First-principles data

crystal  space group  theory  crystal density [g cm⁻³]  energy above the convex hull of competing phases [meV/atom]  cohesive energy per atom [eV/atom]  total density of states (TDOS) at E<sub>F</sub> [per eV per atom]
W<sub>2</sub>YSi<sub>2</sub>C  P4/mmm, no. 123  r2SCAN meta-GGA  9.31  85  6.55  0.37